Simulation summary

Hf3ZnGa3 (C2/m), Ga-site Cd (Cd_Ga) (next to 1 Ga, 5 Hf and 3 Zn), 1 in 18 by DFT-LDA (remark: doubtful: it includes the strain energy of another functional's geometry) → ΔE_sub 1.3 eV
PdNiZn5 (P4/mmm), Au substituting for Zn (14-fold site), 1 in 20 by r²SCAN → density of states within about 0.4 eV of the Fermi energy 0.346 states/eV per atom
Ag4Al3 (R3) by DFT-LDA → mean atomic volume 16 Å3/atom
HfZrVS6 (R3) by PBEsol+DMFT → largest long-lived d-shell local moment in the paramagnetic state 1.048 Bohr magnetons, highest instantaneous on-site magnetic moment of the d electrons 1.897 Bohr magnetons, quasiparticle mass enhancement 1.953
palladium phosphide sulfide (Pbcn), ultrathin sheet, 1 layer by r²SCAN+D3(BJ) → EA 4.5 eV
BaAg4Sb2 (100) (P4_2/mnm), 12.7 Å film by HSEsol (remark: doubtful: it includes the strain energy of another functional's geometry) → surface energy per unit area 0.6 J/m²
Sr3GaO (Pm-3m) by BLYP → mean atomic volume 28 Å3/atom
IrNi3Si4 (R3), neutral Ir monovacancy (V_Ir), 32-atom cell by r²SCAN → average outward relaxation of the first-neighbor shell around the defect -0.095 Å, largest displacement of a host atom 0.245 Å
Li4RuH6 (R-3c), neutral Li monovacancy (V_Li) (8-fold site), 44-atom cell by HSE → cell spin magnetic moment 1 Bohr magnetons
TaMo3Ir8Co4 (Cm) by r²SCAN → mean interatomic distance between tantalum and its 12 nearest neighbouring atoms 2.701 Å, mean interatomic distance between molybdenum and its 12 nearest neighbouring atoms 2.681 Å
MgAuZn2 (I4/mmm), Zn-site Al (Al_Zn), 1 in 16 by vdW-DF-cx (remark: doubtful: it includes the strain energy of another functional's geometry) → ΔE_sub 0.3 eV
θ-Al2O3 (C2/m) by evGW0@r²SCAN → calculated largest energy gap near the Fermi level 7.690 eV, calculated highest occupied to lowest unoccupied eigenvalue gap 7.690 eV; vs observed: band gap = 7.4 eV (θ)
Y6Pt13Ga4 (Im-3m), Pt-site Au (Au_Pt) (next to 6 Y), 1 in 26 by r²SCAN+rVV10 → density of states within about 0.4 eV of the Fermi energy 0.369 states/eV per atom
NaLiBe2P2 (P-3m1), (11-20) surface, 7.3 Å film by GGA-PBEsol → VBM depth below vacuum 4.6 eV
Hf3Pt2NiAl3 (P-62m) by r²SCAN → density of states within about 0.2 eV of the Fermi energy 0.253 states/eV per atom
InGaSSe2 (R3m), ultrathin sheet, 3 layers by r²SCAN+D3(BJ) → ⟨dNN⟩ 2.431 Å, vertical distance between the top and bottom atoms 25.19 Å, mean interlayer distance 9.464 Å
SrAuBi (P63mc), (11-20) surface, 4.8 Å film by DFT-LDA (remark: doubtful: it includes the strain energy of another functional's geometry) → surface energy per unit area 0.9 J/m²
Ba2AgB2O6 (C2/m), B-site Ge (Ge_B), 1 in 6 by HSE → ΔE_sub 1.5 eV
SrAu2P (I-4m2) by rVV10 (remark: doubtful: it includes the strain energy of another functional's geometry) → E_f -0.6 eV per atom
YScInN3 (P4/nmm), (001) surface, 13.9 Å film by r²SCAN → calculated E_gap 0.7 eV
LaAlSi2 (11-20) (P-3m1), 4.2 Å film by r²SCAN+SOC (remark: doubtful: it includes the strain energy of another functional's geometry) → surface energy per unit area 1.0 J/m²
MoRuGe (P-6m2) by optPBE-vdW → calculated E_gap 0.0 eV
LaCu7O12 (Im-3) by SOGGA11 → density of states within about 0.4 eV of the Fermi energy 0.466 states/eV per atom
Ti3CuZn2 (P4/mmm), (110) surface, 3.9 Å film by r²SCAN → surface energy per unit area 1.8 J/m²